crystal	symmetry	system	method	remark	result
gaseous Rh(EtCp)2	-	name: bis(ethylcyclopentadienyl)rhodium	ωB97M-V//ωB97X-D3(BJ)	not checked against measurements	vertical ionization potential 4.81 eV; adiabatic ionization energy 4.60 eV
the gas-phase reaction BEt3 → BHEt2 + C2H4	-	-	ωB97M-V	this method missed its lab check	Δ‡H at 298 K (one step) 141.2 kJ/mol; one-step activation free energy at 298 K and 1 bar 148 kJ/mol; one-step activation free energy at 500 K and 1 bar 150 kJ/mol; one-step activation free energy at 700 K and 1 bar 153 kJ/mol; one-step activation entropy at 298 K and 1 bar -22 J/(mol K)
Bi-substituted 3C-SiC (F-43m, 1.56% of the C sublattice, dopant concentration 7.6×10²⁰ cm⁻³)	-	regularly spaced neutral dopants, constrained to the pristine r2SCAN cell, no SO coupling	LAK on r2SCAN geometries	the same calculation in HSE06 missed its lab check	theoretical bandgap shift of the undoped host with the same number of added electrons and a uniform compensating background -0.025 eV; optical effective mass of the undoped host with the same number of electrons added in a jellium background 0.350 m_0; bare plasma frequency ωp of the dopant-free host with equally many electrons in jellium 1.72 eV
one tungsten atom on an unsupported 1H-WSe2 monolayer with a pair of selenium vacancies stacked directly above one another in the two faces	-	relaxed adsorbed position, 79 atoms per periodic cell of the sheet	r2SCAN+rVV10	-	highest occupied level relative to vacuum on the atom side -4.75 eV; LUMO energy relative to the vacuum level on the atom's side -3.96 eV
wurtzite ZnO containing 75 at.% magnesium relative to total cations	-	σ = 0, Mg36Zn12O48 SQS (one configuration), lowest path found for P reversal of 48 f.u., no constraint on the path	r2SCAN+rVV10	-	V‡ per cation site 22.93 Å3; axial ratio c/a at the transition state 1.412; theoretical bandgap (at the transition state) 3.16 eV
InGaZnO4 with an amorphous structure	-	O atom (bonded to 2 Ga and 2 Zn; 4.00 Å from the defect) at an O vacancy holding one H (charge -1; as H on metal; the missing O was bonded to 2 In, 1 Ga and 1 Zn; nearest metals Zn at 1.6 Å, Ga at 2.2 Å, In at 2.4 Å, Ga at 3.1 Å and In at 3.3 Å)	LAK on r2SCAN geometries	such values missed their lab check; a learned potential made the glass; metals trap two of the electrons, and in HSE06 such forms are almost never as stable as charge +1	¹⁷O quadrupolar coupling constant C_Q -1.68 MHz
gas-phase reaction SiH3(NEtMe) → SiH2 + HNEtMe	-	-	transition-state theory on ωB97M-V//PBE0-D3(BJ)	not checked against measurements	base-10 logarithm of the high-pressure limiting rate constant (in s⁻¹) at 200 °C -17.5; base-10 logarithm of the high-pressure limiting rate constant (in s⁻¹) at 300 °C -12.1; base-10 logarithm of the high-pressure limiting rate constant (in s⁻¹) at 400 °C -8.3
clean Cu(111) surface	-	reaction SiH3(NiPr2) → SiH2(NiPr2)* + H* (SiH3(NiPr2) = (diisopropylamino)silane) at a full inhibitor layer of butanethiol (bound by BuSH → C4H9S* + ½ H2; 6.1 per nm²), less one molecule per cell,, 1.48 nm² supercell, gas pressure 10 Pa	transition-state theory on rev-vdW-DF2//r2SCAN+rVV10	not checked against measurements; assumes that the H is carried off; with estimated vibrations	log10 of the net turnover frequency in s⁻¹ at 150 °C, neglecting competing reactions -23.3; log10 of the net turnover frequency in s⁻¹ at 250 °C, neglecting competing reactions -19.1; log10 of the net turnover frequency in s⁻¹ at 350 °C, neglecting competing reactions -16.2
H transfer from adsorbed CH3NH2 to the Si/Ti-terminated C54-TiSi2(131) surface (unit cell with a < b < c) to give CH2NH2* and H*	-	-	harmonic transition-state theory on RPBE//rev-vdW-DF2	-	log10 of the rate constant of the forward reaction in s⁻¹ at 200 °C 0.6; log10 of the rate constant of the forward reaction in s⁻¹ at 300 °C 2.5; log10 of the rate constant of the forward reaction in s⁻¹ at 400 °C 3.9; log10 of the reverse rate constant in s⁻¹ at 300 °C, per site at unit coverages 8.1; log10 of the reactive sticking probability at 300 °C -5.2
NH2 adlayer on Si-terminated Mo3Si(110)	-	1.35 nm² of surface per periodic cell	optB88-vdW//rev-vdW-DF2	not checked against measurements; the surface itself rearranges	integral formation energy per adsorbate at 11.8 nm⁻², NH3(g)/H2(g) references -0.41 eV; integral formation energy per adsorbate at 14.8 nm⁻², NH3(g)/H2(g) references -0.17 eV
Si–O bond cleavage in the silicon cluster model SiH(SiH3)2-OH by HF in aqueous solution	-	3 extra explicit H2O, [etchant] = 1 M, associative pathway	ωB97M-V/SMD//B3LYP-D4	this method missed its lab check	reactant complex (RC) electronic energy relative to infinitely separated reactants -31.5 kJ/mol; electronic energy of the first transition structure (Si–F formation accompanied by 2 H transfers) measured from the reactants at infinite separation 1.9 kJ/mol; ΔE_elec of the intermediate (adduct) vs. separated reactants 0.1 kJ/mol; electronic energy of TS2 (Si–O bond cleavage and 2 H transfers) relative to separated reactants 2.5 kJ/mol; ΔE_elec of the product complex vs. separated reactants -48.7 kJ/mol
amorphous HfO2 with 6.7 OH per nm²	-	PCl3 adsorbed, 1.19 nm² cell	r2SCAN+rVV10	not checked against measurements; one patch of a glass that a learned potential made	molecular adsorption energy (negative if bound) -0.79 eV
gas-phase dissociative ionization e⁻ + i-Si4H10 → Si(SiH3)3⁺ + H + 2 e⁻	-	-	B2GP-PLYP-D3(BJ)//ωB97X-D3(BJ)	not checked against measurements	thermochemical threshold at 0 K 10.65 eV
clean Ru(0001) surface	-	reaction HfCp(NMe2)3 → Hf(C5H5)(NMe2)2* + NMe2* (HfCp(NMe2)3 = (cyclopentadienyl)tris(dimethylamido)hafnium) at a full inhibitor layer of ethanethiol (bound by EtSH → C2H5S* + ½ H2; 6.3 per nm²), less one molecule per cell,, 1.57 nm² supercell, gas pressure 10 Pa	transition-state theory on rev-vdW-DF2//r2SCAN+rVV10	not checked against measurements; from a constrained structure, not a true saddle; with estimated vibrations	log10(k/s⁻¹) from the adsorbed state at 250 °C -36.0
electron-induced dipolar dissociation of gaseous CF3CH2CH3 into H⁻ and CF3CH2CH2⁺	-	parent molecule: 1,1,1-trifluoropropane	CCSD(T)//ωB97X-D3(BJ)	not checked against measurements	thermochemical threshold at 0 K 12.43 eV
amorphous indium gallium zinc oxide with an atomic ratio of In:Ga:Zn = 2:1:1	-	O atom (bonded to 3 In and 1 Zn; 3.89 Å from the defect) at interstitial H (charge -1; as a hydroxyl; nearest metals Ga at 2.4 Å, Zn at 2.5 Å, In at 2.6 Å, Zn at 2.7 Å and Ga at 3.1 Å)	HSE06 on r2SCAN geometries	such values missed their lab check; a learned potential made the glass; metals trap two of the electrons, and in HSE06 such forms are almost never as stable as charge +1; includes a lasting rearrangement of the glass	¹⁷O quadrupolar coupling constant C_Q 1.67 MHz
beta-Si3N4	P63/m	P on Si's site next to a vacancy of N, in its lowest form at each charge	DFT (r2SCAN)	not checked against measurements	relaxation volume in charge state 0 -3.5 Å3; biaxial strain coefficient of the formation energy, (001) plane, tensile strain positive, charge state q = 0 222 meV/%; strain sensitivity of the defect formation energy under [100] uniaxial tensile stress, signed minimum over orientations (q = 0) 27 meV/%; maximum ∂E_form/∂ε over orientations, uniaxial tension along [100] with lateral relaxation, charge state 0 97 meV/%
α-cristobalite SiO2(101) with 4.9 NH2 per nm²	-	band of the twist of CH2 bonded to C and N (3 modes per cell) at the reacting site after the step N-H* + Hf(NEtMe)4 → N-Hf(NEtMe)3* + HNEtMe, 1.6 nm² cell	r2SCAN+rVV10	such values missed their lab check in r2SCAN+rVV10; one of several forms of this termination; the product may have lower forms	harmonic wavenumber of the lowest mode in the band 1296 1/cm; harmonic vibrational frequency of the band's highest mode 1330 1/cm; harmonic wavenumber ν̃ probed by a surface-normal electric field 1328 1/cm; harmonic wavenumber ν̃ probed by an in-plane electric field 1320 1/cm
a-In-Zn-O (In:Zn = 1:1) containing an O_i defect	-	at a site where it rests at charge 0 as a peroxide ion, with O bonded to Zn at 1.99 Å, Zn at 2.16 Å, In at 2.21 Å, and O bonded to Zn at 2.12 Å, Zn at 2.19 Å, In at 2.30 Å, Fermi level at the conduction band minimum, against ½O2	hybrid DFT (HSE06)	a learned potential made the glass; not checked against measurements, and a related check on crystals missed; one site in one model	E_f (q = 0) 0.92 eV; E_f (q = -2) -0.15 eV
bare RuAl (110) substrate	-	C atom (bonded to H, 2 C and Ru; C-C 1.42 to 1.43 Å, C-Ru 2.22 Å; one of 3 alike) of intact adsorbed Ru(EtCp)2, areal coverage of 1.00 per square nanometer	r2SCAN on r2SCAN+rVV10 geometries	partly dissociated, with a bond stretched by over 18%; at best metastable, as a reacted form is lower	Bader charge on C in the ground state -0.09 e; highest minus lowest initial-state C 1s core-level shift (CLS) among like atoms 0.18 eV
gas-phase dissociation Ta(CH2Ph)Cl4 → TaCl4 + CH2Ph	-	-	B2GP-PLYP-D3(BJ)//ωB97X-D3(BJ)	not checked against measurements; spin-contaminated	BDE at 0 K 2.41 eV
a 2-atom Pd cluster on Si(111), with one CH3 on each top Si atom	-	lowest form found, unreacted with the surface	HSE06+D3(BJ)//r2SCAN+rVV10	the same calculation in r2SCAN+rVV10 missed its lab check; may include a change of the surface itself; an atom lies within the surface; includes the cost of raising sunken adatoms to the surface; a much lower form may have been missed; rests on an intact structure that is metastable against reacting with the surface; a lower structure may have been missed; the heaped form may be barely stable, or a saddle	energy gain per atom on clustering of isolated adatoms (positive if clustering is favorable) -1.64 eV; energy cost of splitting off one atom as an isolated adatom -3.29 eV
H migration toward the interior of CoSi at its Co/Si-terminated (100) facet	-	the most weakly bound atom of an adsorbed layer of 10.3 H atoms/nm² (8 per cell), with the others left on the surface, from its most stable site on the surface to that up to 2.15 Å deep, no tunneling	r2SCAN+rVV10 + harmonic transition-state theory on rescaled rev-vdW-DF2 geometries and vibrations	not checked against measurements; the slab may have a lower magnetic state; metastable, as a structure with two adatoms bonded lies lower; rough, as the saddle is mainly a motion of other atoms	log10 k (k in s⁻¹) at 200 °C 0.9; log10 k (k in s⁻¹) at 300 °C 3.0; log10 k (k in s⁻¹) at 400 °C 4.4
MoCl4/CH3CH(CH3)OH thermal ALD process for Mo on Mo(110)	-	doses: 10 Pa for 2 s then 100 Pa for 10 s, with 5 s purges	a mean-field microkinetic model on optB88-vdW//rev-vdW-DF2 (worse than guessing on published processes)	this model missed its lab check; no growth of Mo; that may be false, as this functional puts deposition too far uphill	net per-cycle Mo growth at 200 °C 0.00 atoms/nm²; net per-cycle Mo growth at 300 °C 0.00 atoms/nm²
gaseous AlMe3(NCMe)⁻	-	doublet, anion of: (acetonitrile)trimethylaluminium	ωB97X-D3(BJ)	-	Hirshfeld atomic charge of Al 0.44 e; Hirshfeld partial charge on each Me ligand -0.33 e; Hirshfeld charge on the acetonitrile ligand -0.45 e; Hirshfeld atomic spin population of aluminum 0.05; Hirshfeld Nα − Nβ for each methyl ligand 0; Hirshfeld spin population on the acetonitrile ligand 0.94
I-loss channel forming SnHI2⁻ in DEA to gaseous SnHI3	-	-	ωB97M-V//ωB97X-D3(BJ)	not checked against measurements	thermochemical threshold at 0 K -0.95 eV
aqueous [WF6(OH)]⁻	-	capped octahedral, singlet	ωB97M-V/SMD//B3LYP-D4 with no outer waters	-	E(HOMO) -12.178 eV; lowest unoccupied molecular orbital (LUMO) energy (state may be diffuse) -0.835 eV; Gibbs energy of solvation in a continuum solvent -223.0 kJ/mol; electric dipole moment with respect to the center of mass 3.36 D
bond cleavage in Ta(NH)Br3* yielding Ta(NH)Br2* + Br* on ε-TaN(10-11) terminated by N atoms	-	-	harmonic transition-state theory on r2SCAN+rVV10//rev-vdW-DF2	the same calculation in rev-vdW-DF2 missed its lab check on barriers	log10 of the rate constant of the forward reaction in s⁻¹ at 200 °C 11.7; log10 of the rate constant of the forward reaction in s⁻¹ at 300 °C 11.8; log10 of the rate constant of the forward reaction in s⁻¹ at 400 °C 11.9; log10 of the reverse rate constant in s⁻¹ at 300 °C, per site at unit coverages 0.8
aqueous Si–O cleavage of Si(OH)2F-OH by the HF/H3O⁺ pair	-	explicit solvation by 3 extra waters, 1 molar etchant in preassociated form, associative channel	DLPNO-CCSD(T)/CBS//B3LYP-D4 plus ωB97M-V/SMD solvation	this method missed its lab check	Gibbs energy change ΔG for forming the prereaction complex from the separated reactants at 25 °C 21.5 kJ/mol; activation free energy ΔG‡ from the isolated reactants to TS1 at 25 °C (H transfer with formation of the Si-F bond) 52.1 kJ/mol; Gibbs free energy of the first intermediate (adduct) relative to the separated reactants at 25 °C 31.1 kJ/mol; relative Gibbs energy of the adduct INT2 (25 °C, separated reactants as zero) 9.7 kJ/mol; TS3 free energy vs. free reactants (Si-O bond rupture, 25 °C) 16.7 kJ/mol; Gibbs free energy of the product complex relative to the separated reactants at 25 °C -2.5 kJ/mol
(111)-oriented CoSi2 with a bare surface ending in the atomic planes Si, Co, Si	-	intact adsorbed HCHO, areal coverage of 0.91 per square nanometer	r2SCAN on r2SCAN+rVV10 geometries	-	work function with the adsorbate present 4.89 eV
5-layer stack of MoS2 in AbA CaC AcA CaC AcA stacking	-	stacking sequence read from the bottom up, capital letters denote anions	DFT (LDA)	not checked against measurements	interlayer gap d between layers 1 and 2 from the bottom, measured between facing atomic planes 2.896 Å; interlayer gap d between layers 2 and 3 from the bottom, measured between facing atomic planes 2.929 Å; interlayer gap d between layers 3 and 4 from the bottom, measured between facing atomic planes 2.929 Å; interlayer gap d between layers 4 and 5 from the bottom, measured between facing atomic planes 2.925 Å
one gallium atom on an unsupported 1T-SnS2 monolayer with two sulfur vacancies, one on each side, at the closest possible distance	-	-	r2SCAN+rVV10	not checked against measurements; may not be converged	barrier to cross the sheet from its landing position 0.49 eV